{"compound": "monoclinic InSeS", "space_group": "P2₁/c", "system": "n-type conduction", "method": "r²SCAN + SOC", "thermoelectric power at 900 K and a carrier density of 1e+18 cm⁻³ [μV/K]": -641, "thermoelectric power at 900 K and a carrier density of 1e+19 cm⁻³ [μV/K]": -443, "thermoelectric power at 900 K and a carrier density of 1e+20 cm⁻³ [μV/K]": -249, "thermoelectric power at 900 K and a carrier density of 1e+21 cm⁻³ [μV/K]": -82}
{"compound": "half-Heusler ScNiSb", "space_group": "F-43m", "system": "holes", "method": "HSE06 + SOC", "thermoelectric power at 900 K and a carrier density of 1e+18 cm⁻³ [μV/K]": 29, "thermoelectric power at 900 K and a carrier density of 1e+19 cm⁻³ [μV/K]": 103, "thermoelectric power at 900 K and a carrier density of 1e+20 cm⁻³ [μV/K]": 212, "thermoelectric power at 900 K and a carrier density of 1e+21 cm⁻³ [μV/K]": 84}
{"compound": "stannite-type copper zinc silicon sulfide", "system": "n-type conduction", "method": "r²SCAN + SOC", "thermoelectric power at 900 K and a carrier density of 1e+18 cm⁻³ [μV/K]": -496, "thermoelectric power at 900 K and a carrier density of 1e+19 cm⁻³ [μV/K]": -306, "thermoelectric power at 900 K and a carrier density of 1e+20 cm⁻³ [μV/K]": -169}
{"compound": "triclinic TlC₃H₂S", "space_group": "P1̄", "system": "free holes", "method": "HSE06 + SOC", "thermoelectric power at 900 K and a carrier density of 1e+18 cm⁻³ [μV/K]": 742, "thermoelectric power at 900 K and a carrier density of 1e+19 cm⁻³ [μV/K]": 544, "thermoelectric power at 900 K and a carrier density of 1e+20 cm⁻³ [μV/K]": 346, "thermoelectric power at 900 K and a carrier density of 1e+21 cm⁻³ [μV/K]": 145}
{"compound": "trigonal Ca₂Ga₂Se₂S₃", "space_group": "P3̄m1", "system": "n-type conduction", "method": "HSE06 + SOC", "thermoelectric power at 900 K and a carrier density of 1e+18 cm⁻³ [μV/K]": -445, "thermoelectric power at 900 K and a carrier density of 1e+19 cm⁻³ [μV/K]": -251, "thermoelectric power at 900 K and a carrier density of 1e+20 cm⁻³ [μV/K]": -81}
{"compound": "tetragonal Cs₃CdH₅", "space_group": "I4/mcm", "system": "n-type conduction", "method": "r²SCAN + SOC", "thermoelectric power at 900 K and a carrier density of 1e+18 cm⁻³ [μV/K]": -708, "thermoelectric power at 900 K and a carrier density of 1e+19 cm⁻³ [μV/K]": -510, "thermoelectric power at 900 K and a carrier density of 1e+20 cm⁻³ [μV/K]": -314, "thermoelectric power at 900 K and a carrier density of 1e+21 cm⁻³ [μV/K]": -133}
{"compound": "tetragonal AgZn₂InS₄", "space_group": "I4̄2m", "system": "n-type conduction", "method": "HSE06 + SOC", "thermoelectric power at 900 K and a carrier density of 1e+18 cm⁻³ [μV/K]": -427, "thermoelectric power at 900 K and a carrier density of 1e+19 cm⁻³ [μV/K]": -236, "thermoelectric power at 900 K and a carrier density of 1e+20 cm⁻³ [μV/K]": -86}
{"compound": "orthorhombic NbOF₃ (niobium oxytrifluoride)", "space_group": "Cmcm", "system": "free holes", "method": "HSE06 + SOC", "thermoelectric power at 900 K and a carrier density of 1e+18 cm⁻³ [μV/K]": 767, "thermoelectric power at 900 K and a carrier density of 1e+19 cm⁻³ [μV/K]": 569, "thermoelectric power at 900 K and a carrier density of 1e+20 cm⁻³ [μV/K]": 371, "thermoelectric power at 900 K and a carrier density of 1e+21 cm⁻³ [μV/K]": 175}
{"compound": "rhombohedral NaNdSe₂", "space_group": "R3̄m", "system": "n-type conduction", "method": "HSE06", "thermoelectric power at 900 K and a carrier density of 1e+18 cm⁻³ [μV/K]": -660, "thermoelectric power at 900 K and a carrier density of 1e+19 cm⁻³ [μV/K]": -462, "thermoelectric power at 900 K and a carrier density of 1e+20 cm⁻³ [μV/K]": -268, "thermoelectric power at 900 K and a carrier density of 1e+21 cm⁻³ [μV/K]": -106}
{"compound": "cubic Cs₂GeF₆ (cesium hexafluorogermanate)", "space_group": "Fm3̄m", "system": "n-type conduction", "method": "r²SCAN + SOC", "thermoelectric power at 900 K and a carrier density of 1e+18 cm⁻³ [μV/K]": -571, "thermoelectric power at 900 K and a carrier density of 1e+19 cm⁻³ [μV/K]": -374, "thermoelectric power at 900 K and a carrier density of 1e+20 cm⁻³ [μV/K]": -187}
{"compound": "tetragonal Ca₄MgF₁₀", "space_group": "I4/m", "system": "free holes", "method": "HSE06 + SOC", "thermoelectric power at 900 K and a carrier density of 1e+18 cm⁻³ [μV/K]": 871, "thermoelectric power at 900 K and a carrier density of 1e+19 cm⁻³ [μV/K]": 673, "thermoelectric power at 900 K and a carrier density of 1e+20 cm⁻³ [μV/K]": 475, "thermoelectric power at 900 K and a carrier density of 1e+21 cm⁻³ [μV/K]": 279}
{"compound": "LiCaSb", "space_group": "Pnma", "system": "electrons", "method": "r²SCAN + SOC", "remark": "The undoped crystal's own electrons and holes change the coefficient by 10 μV/K or more up to 10¹⁸ per cm³ at 900 K, and the second set's often at heavier doping and lower temperature too. Those values hang on the gap, and on giving electrons and holes the same relaxation time. r2SCAN usually makes a gap too narrow. HSE06 gives these bands a gap of 1.06 eV", "thermoelectric power at 900 K and a carrier density of 1e+18 cm⁻³ [μV/K]": -520, "thermoelectric power at 900 K and a carrier density of 1e+19 cm⁻³ [μV/K]": -488, "thermoelectric power at 900 K and a carrier density of 1e+20 cm⁻³ [μV/K]": -295, "thermoelectric power at 900 K and a carrier density of 1e+21 cm⁻³ [μV/K]": -122}
{"compound": "hexagonal SrSnSi₃O₉", "space_group": "P6̄c2", "system": "n-type conduction", "method": "HSE06 + SOC", "thermoelectric power at 900 K and a carrier density of 1e+18 cm⁻³ [μV/K]": -547, "thermoelectric power at 900 K and a carrier density of 1e+19 cm⁻³ [μV/K]": -350, "thermoelectric power at 900 K and a carrier density of 1e+20 cm⁻³ [μV/K]": -168}
{"compound": "monoclinic ZnInGeAs₃", "space_group": "Cm", "system": "free holes", "method": "HSE06 + SOC", "thermoelectric power at 900 K and a carrier density of 1e+18 cm⁻³ [μV/K]": -77, "thermoelectric power at 900 K and a carrier density of 1e+19 cm⁻³ [μV/K]": 238, "thermoelectric power at 900 K and a carrier density of 1e+20 cm⁻³ [μV/K]": 203, "thermoelectric power at 900 K and a carrier density of 1e+21 cm⁻³ [μV/K]": 90}
{"compound": "DyMoB4", "space_group": "Pbam", "system": "holes", "method": "r²SCAN + SOC", "remark": "The undoped crystal's own electrons and holes change the coefficient by 10 μV/K or more up to 10¹⁸ per cm³ at 300 K, up to 10¹⁹ at 600 K and up to 10²⁰ at 900 K, and the second set's often at heavier doping and lower temperature too. Those values, of which some even have their sign reversed, hang on the gap, and on giving electrons and holes the same relaxation time. r2SCAN usually makes a gap too narrow. In the DFT code and without spin-orbit coupling, HSE06 gives these bands a gap of 0.49 eV", "thermoelectric power at 900 K and a carrier density of 1e+18 cm⁻³ [μV/K]": -10, "thermoelectric power at 900 K and a carrier density of 1e+19 cm⁻³ [μV/K]": 12, "thermoelectric power at 900 K and a carrier density of 1e+20 cm⁻³ [μV/K]": 156, "thermoelectric power at 900 K and a carrier density of 1e+21 cm⁻³ [μV/K]": 116}
{"compound": "cubic GeF₃", "space_group": "Fm3̄m", "system": "free holes", "method": "r²SCAN + SOC", "thermoelectric power at 900 K and a carrier density of 1e+18 cm⁻³ [μV/K]": 791, "thermoelectric power at 900 K and a carrier density of 1e+19 cm⁻³ [μV/K]": 592, "thermoelectric power at 900 K and a carrier density of 1e+20 cm⁻³ [μV/K]": 394, "thermoelectric power at 900 K and a carrier density of 1e+21 cm⁻³ [μV/K]": 192}
{"compound": "monoclinic Ba₃Ag₂Te₄", "space_group": "C2/m", "system": "n-type conduction", "method": "HSE06 + SOC", "thermoelectric power at 900 K and a carrier density of 1e+18 cm⁻³ [μV/K]": -603, "thermoelectric power at 900 K and a carrier density of 1e+19 cm⁻³ [μV/K]": -406, "thermoelectric power at 900 K and a carrier density of 1e+20 cm⁻³ [μV/K]": -215, "thermoelectric power at 900 K and a carrier density of 1e+21 cm⁻³ [μV/K]": -74}
{"compound": "α-AgGaO2", "space_group": "R-3m", "system": "electrons", "method": "r²SCAN + SOC", "remark": "The undoped crystal's own electrons and holes change the coefficient by 10 μV/K or more up to 10¹⁸ per cm³ at 900 K, and the second set's often at heavier doping and lower temperature too. Those values hang on the gap, and on giving electrons and holes the same relaxation time. r2SCAN usually makes a gap too narrow. HSE06 gives these bands a gap of 2.01 eV", "thermoelectric power at 900 K and a carrier density of 1e+18 cm⁻³ [μV/K]": -491, "thermoelectric power at 900 K and a carrier density of 1e+19 cm⁻³ [μV/K]": -318, "thermoelectric power at 900 K and a carrier density of 1e+20 cm⁻³ [μV/K]": -142}
{"compound": "cubic copper(I) nitride", "system": "n-type conduction", "method": "r²SCAN + SOC", "remark": "The undoped crystal's own electrons and holes change the coefficient by 10 μV/K or more up to 10¹⁸ per cm³ at 300 K, up to 10¹⁹ at 600 K and up to 10²⁰ at 900 K, and the second set's often at heavier doping and lower temperature too. Those values hang on the gap, and on giving electrons and holes the same relaxation time. r2SCAN usually makes a gap too narrow. HSE06 gives these bands a gap of 0.76 eV", "thermoelectric power at 900 K and a carrier density of 1e+18 cm⁻³ [μV/K]": -150, "thermoelectric power at 900 K and a carrier density of 1e+19 cm⁻³ [μV/K]": -163, "thermoelectric power at 900 K and a carrier density of 1e+20 cm⁻³ [μV/K]": -185, "thermoelectric power at 900 K and a carrier density of 1e+21 cm⁻³ [μV/K]": -73}
{"compound": "In2O3", "space_group": "Pnma", "system": "electrons", "method": "r²SCAN + SOC", "remark": "The undoped crystal's own electrons and holes change the coefficient by 10 μV/K or more up to 10¹⁸ per cm³ at 900 K, and the second set's often at heavier doping and lower temperature too. Those values hang on the gap, and on giving electrons and holes the same relaxation time. r2SCAN usually makes a gap too narrow. HSE06 gives these bands a gap of 1.68 eV", "thermoelectric power at 900 K and a carrier density of 1e+18 cm⁻³ [μV/K]": -376, "thermoelectric power at 900 K and a carrier density of 1e+19 cm⁻³ [μV/K]": -208, "thermoelectric power at 900 K and a carrier density of 1e+20 cm⁻³ [μV/K]": -73}
{"compound": "Ba2Ge5Si3O18", "space_group": "P-6", "system": "electrons", "method": "r²SCAN + SOC", "thermoelectric power at 900 K and a carrier density of 1e+18 cm⁻³ [μV/K]": -546, "thermoelectric power at 900 K and a carrier density of 1e+19 cm⁻³ [μV/K]": -349, "thermoelectric power at 900 K and a carrier density of 1e+20 cm⁻³ [μV/K]": -165}
{"compound": "orthorhombic MgB₂C₂", "space_group": "Cmce", "system": "free holes", "method": "r²SCAN + SOC", "remark": "The undoped crystal's own electrons and holes change the coefficient by 10 μV/K or more up to 10¹⁸ per cm³ at 900 K, and the second set's often at heavier doping and lower temperature too. Those values hang on the gap, and on giving electrons and holes the same relaxation time. r2SCAN usually makes a gap too narrow. HSE06 gives these bands a gap of 1.85 eV", "thermoelectric power at 900 K and a carrier density of 1e+18 cm⁻³ [μV/K]": 736, "thermoelectric power at 900 K and a carrier density of 1e+19 cm⁻³ [μV/K]": 553, "thermoelectric power at 900 K and a carrier density of 1e+20 cm⁻³ [μV/K]": 357, "thermoelectric power at 900 K and a carrier density of 1e+21 cm⁻³ [μV/K]": 175}
{"compound": "sodalite-type Ca₄Al₆O₁₂S", "space_group": "I4̄3m", "system": "free holes", "method": "HSE06 + SOC", "remark": "The holes are so heavy that they may hop rather than move in bands, which the calculation assumes", "thermoelectric power at 900 K and a carrier density of 1e+18 cm⁻³ [μV/K]": 829, "thermoelectric power at 900 K and a carrier density of 1e+19 cm⁻³ [μV/K]": 630, "thermoelectric power at 900 K and a carrier density of 1e+20 cm⁻³ [μV/K]": 431, "thermoelectric power at 900 K and a carrier density of 1e+21 cm⁻³ [μV/K]": 228}
{"compound": "monoclinic Lu₂TiO₅", "space_group": "C2/c", "system": "n-type conduction", "method": "r²SCAN + SOC", "thermoelectric power at 900 K and a carrier density of 1e+18 cm⁻³ [μV/K]": -825, "thermoelectric power at 900 K and a carrier density of 1e+19 cm⁻³ [μV/K]": -627, "thermoelectric power at 900 K and a carrier density of 1e+20 cm⁻³ [μV/K]": -428, "thermoelectric power at 900 K and a carrier density of 1e+21 cm⁻³ [μV/K]": -231}
{"compound": "NaSmTe2", "space_group": "R-3m", "system": "electrons", "method": "r²SCAN + SOC", "remark": "The undoped crystal's own electrons and holes change the coefficient by 10 μV/K or more up to 10¹⁸ per cm³ at 900 K, and the second set's often at heavier doping and lower temperature too. Those values hang on the gap, and on giving electrons and holes the same relaxation time. r2SCAN usually makes a gap too narrow. In the DFT code and without spin-orbit coupling, HSE06 gives these bands a gap of 1.72 eV", "thermoelectric power at 900 K and a carrier density of 1e+18 cm⁻³ [μV/K]": -650, "thermoelectric power at 900 K and a carrier density of 1e+19 cm⁻³ [μV/K]": -466, "thermoelectric power at 900 K and a carrier density of 1e+20 cm⁻³ [μV/K]": -272, "thermoelectric power at 900 K and a carrier density of 1e+21 cm⁻³ [μV/K]": -109}
{"compound": "orthorhombic BaAg₂SiSe₄", "space_group": "I222", "system": "n-type conduction", "method": "HSE06 + SOC", "thermoelectric power at 900 K and a carrier density of 1e+18 cm⁻³ [μV/K]": -485, "thermoelectric power at 900 K and a carrier density of 1e+19 cm⁻³ [μV/K]": -294, "thermoelectric power at 900 K and a carrier density of 1e+20 cm⁻³ [μV/K]": -146}
{"compound": "cubic SrF2", "space_group": "Fm-3m", "system": "holes", "method": "HSE06 + SOC", "thermoelectric power at 900 K and a carrier density of 1e+18 cm⁻³ [μV/K]": 976, "thermoelectric power at 900 K and a carrier density of 1e+19 cm⁻³ [μV/K]": 778, "thermoelectric power at 900 K and a carrier density of 1e+20 cm⁻³ [μV/K]": 579, "thermoelectric power at 900 K and a carrier density of 1e+21 cm⁻³ [μV/K]": 381}
{"compound": "Y2SnF8", "space_group": "C2/m", "system": "holes", "method": "HSE06 + SOC", "thermoelectric power at 900 K and a carrier density of 1e+18 cm⁻³ [μV/K]": 753, "thermoelectric power at 900 K and a carrier density of 1e+19 cm⁻³ [μV/K]": 555, "thermoelectric power at 900 K and a carrier density of 1e+20 cm⁻³ [μV/K]": 356, "thermoelectric power at 900 K and a carrier density of 1e+21 cm⁻³ [μV/K]": 159}
{"compound": "Y2Si2O7", "space_group": "P21/m", "system": "electrons", "method": "HSE06 + SOC", "thermoelectric power at 900 K and a carrier density of 1e+18 cm⁻³ [μV/K]": -544, "thermoelectric power at 900 K and a carrier density of 1e+19 cm⁻³ [μV/K]": -347, "thermoelectric power at 900 K and a carrier density of 1e+20 cm⁻³ [μV/K]": -165, "thermoelectric power at 900 K and a carrier density of 1e+21 cm⁻³ [μV/K]": -50}
{"compound": "orthorhombic Ca₂ZrO₄", "space_group": "Pbam", "system": "free holes", "method": "HSE06 + SOC", "thermoelectric power at 900 K and a carrier density of 1e+18 cm⁻³ [μV/K]": 824, "thermoelectric power at 900 K and a carrier density of 1e+19 cm⁻³ [μV/K]": 626, "thermoelectric power at 900 K and a carrier density of 1e+20 cm⁻³ [μV/K]": 428, "thermoelectric power at 900 K and a carrier density of 1e+21 cm⁻³ [μV/K]": 233}
{"compound": "CsSCN", "space_group": "Pnma", "system": "electrons", "method": "r²SCAN + SOC", "thermoelectric power at 900 K and a carrier density of 1e+18 cm⁻³ [μV/K]": -750, "thermoelectric power at 900 K and a carrier density of 1e+19 cm⁻³ [μV/K]": -552, "thermoelectric power at 900 K and a carrier density of 1e+20 cm⁻³ [μV/K]": -354, "thermoelectric power at 900 K and a carrier density of 1e+21 cm⁻³ [μV/K]": -165}
{"compound": "orthorhombic Bi₂Te₃ (bismuth telluride)", "space_group": "Fmm2", "system": "n-type conduction", "method": "r²SCAN + SOC", "remark": "The undoped crystal's own electrons and holes change the coefficient by 10 μV/K or more up to 10¹⁸ per cm³ at 300 K, up to 10¹⁹ at 600 K and up to 10²⁰ at 900 K, and the second set's often at heavier doping and lower temperature too. Those values hang on the gap, and on giving electrons and holes the same relaxation time. r2SCAN usually makes a gap too narrow. HSE06 gives these bands a gap of 0.18 eV", "thermoelectric power at 900 K and a carrier density of 1e+18 cm⁻³ [μV/K]": -39, "thermoelectric power at 900 K and a carrier density of 1e+19 cm⁻³ [μV/K]": -56, "thermoelectric power at 900 K and a carrier density of 1e+20 cm⁻³ [μV/K]": -113}